crystal, system, method, remark, Zr 3d5/2 XPS peak position on a binding-energy scale zeroed at the adsorbate-free surface's vacuum level and calibrated with one measured line [eV]
pristine monoclinic ZrO₂(1̄11), "surface Zr atom (bonded to 6 O, and to O of the adsorbate; 1.3 Å below the adsorbate-free surface's top heavy atom; one of 2 alike) beside reacted acetic acid (split into C2H3O2 (on Zr) and H (on O)), coverage 0.75 per nm²", r²SCAN ΔSCF on r²SCAN+rVV10 geometries, "its lab check passed, but had no case like this; its calibration, in a metal, may not carry over; other products may be lower; less sure for a transition metal in a compound", 186.82
amorphous Si3N4 with 4.3 NH2 and 4.3 NH per nm², "Zr atom (bonded to 4 N, and to N of the surface) of intact adsorbed Zr(NMe2)4, coverage 0.86 per nm²", PBEsol ΔSCF on r²SCAN+rVV10 geometries, "its lab check passed, but had no case like this; one small patch, and a learned potential made the glass; the surface is metastable, as it has a lower form; partly dissociated, with a bond stretched by over 18%; its calibration, in a metal, may not carry over; a bond of the surface opens; less sure for a transition metal in a compound", 184.63
"hydroxylated α-cristobalite SiO₂(101) (single silanols, 4.9 OH/nm²)", "Zr atom (in C11H24N3Zr; bonded to 3 N and 5 C, and to O of the surface) of reacted ZrCp(NMe2)3 (turned into C11H24N3Zr (with H from the slab, on O)), coverage 0.61 per nm²", HSE06 ΔSCF on r²SCAN+rVV10 geometries, "its lab check passed, but had no case like this; its calibration, in a metal, may not carry over; other products may be lower; less sure for a transition metal in a compound", 186.41
hydroxylated α-Al₂O₃ (0001) facet with bridge-bonded OH at a surface concentration of 15.3/nm², "Zr atom (in C9H17N2Zr; bonded to 2 N and 5 C, and to 3 O of the surface) of the adsorbed product of the step O-H* + ZrCp(NMe2)3 → O-Zr(C5H5)(NMe2)2* + HNMe2, coverage 0.73 per nm²", r²SCAN ΔSCF on r²SCAN+rVV10 geometries, "its lab check passed, but had no case like this; its calibration, in a metal, may not carry over; the product may have lower forms; less sure for a transition metal in a compound", 185.11